Simulation summary

Within DFT-r2SCAN, SnPdTe (#216) is found to have a density of states within about 0.2 eV of the Fermi level of 0.196 states/eV per atom and a mean Fermi velocity of 3.993 10⁵ m/s.
Within DFT-r2SCAN, CrHf2N (#166) is found to have a density of states within about 0.2 eV of the Fermi level of 0.576 states/eV per atom, a mean Fermi velocity of 3.769 10⁵ m/s, a spin polarisation near the Fermi level of 2.63 % and a largest spin moment on one atom of 3.887 μB.
NiNbAs (#189) was studied in DFT-r2SCAN, where its density of states within about 0.2 eV of the Fermi level equals 0.575 states/eV per atom.
Within DFT-PBEsol, PtLaAg (#129) (at the lattice parameters of MgLaPt) is found to have a density of states within about 0.2 eV of the Fermi level of 0.451 states/eV per atom, a Drude plasma energy (mean over directions) of 4.281 eV, a Drude plasma energy (in the basal plane) of 4.355 eV, a Drude plasma energy (along c) of 4.127 eV, a resistivity times mean free path, ρλ (mean over directions) of 16.91 10⁻¹⁶ Ω m² and a resistivity times mean free path, ρλ (in the basal plane) of 17.34 10⁻¹⁶ Ω m².
PbSiC (#8) was studied in DFT-PBEsol, where its density of states within about 0.2 eV of the Fermi level equals 0.328 states/eV per atom.
TiO (#189) was studied in MGGAC, where its density of states within about 0.2 eV of the Fermi level equals 0.085 states/eV per atom.
Within DFT (LDA), TiNbB4 (#191) is found to have a density of states within about 0.2 eV of the Fermi level of 0.233 states/eV per atom.
In2Cu2Co2TiZr (#115) (+1.6% biaxial (110) strain at constant perpendicular cell length) was studied in DFT-PBEsol, where its density of states within about 0.2 eV of the Fermi level equals 0.933 states/eV per atom, its energy relative to the unstrained cell equals 7.529 meV/atom and its mean in-plane stress, positive in tension equals 4.887 GPa.
Ga2In2Ba (#139) (ε_biax = +1.2% in the (110) plane) was studied in PBEsol+SOC, where its density of states within about 0.2 eV of the Fermi level equals 0.277 states/eV per atom.
Within DFT-HSE06, gamma-AlTi (#123) is found to have a density of states within about 0.2 eV of the Fermi level of 0.486 states/eV per atom and a mean Fermi velocity of 6.452 10⁵ m/s.
Within rVV10, Sc4C2SSe (#187) is found to have a density of states within about 0.2 eV of the Fermi level of 0.093 states/eV per atom.
Within DFT-r2SCAN, HfZrN2 (#59) is found to have a density of states within about 0.2 eV of the Fermi level of 0.300 states/eV per atom.